| compound | symmetry | functional | result |
|---|---|---|---|
| MgCN2 | R-3m | Boltzmann equation in r2SCAN+rVV10 | share of the lattice thermal conductivity that is tunnelling between modes at 300 K by the Boltzmann equation in r2SCAN 1.23 %; ratio of the best direction's lattice thermal conductivity to the worst's at 300 K by the Boltzmann equation in r2SCAN 1.09; lattice thermal conductivity in its worst direction at 300 K by the Boltzmann equation in r2SCAN 25.35 W/(m K); mean width of the phonons, as a share of their frequency, at 300 K by the Boltzmann equation in r2SCAN 1.12 %; mean lattice thermal conductivity at 300 K by the Boltzmann equation in r2SCAN 26.15 W/(m K) |
| CaVO2 | R-3m | r2SCAN | density 4.46 g/cm³; energy above competing phases 36 meV/atom; cohesive energy 5.83 eV/atom |
| antiperovskite La3InO | Pm-3m | r2SCAN | energy of formation -1.59 eV/atom |
| TiRh2Be | Fm-3m | r2SCAN | bulk modulus 222 GPa |